Simulation summary

structurally distorted (100)-oriented cubic TaN with a bare surface, surface Ta atom (bonded to 5 N, and to Cl of the adsorbate; 0.5 Å below the adsorbate-free surface's top heavy atom) beside reacted SiMe3Cl (split into C3H9Si (on Ta) and Cl (on Ta)), surface concentration Γ = 0.65 nm⁻² by r2SCAN ΔSCF on r2SCAN+rVV10 geometries (remark: its lab check passed, but had no case like this; the thin slab distorts; the surface is metastable, as it has a lower form; the slab is probably too thin, so it may be 0.4 eV off; its calibration, in a metal, may not carry over; other products may be lower) => Ta 4f7/2 core-electron binding energy (CEBE) from E_F on a scale anchored to one measured line 24.05 eV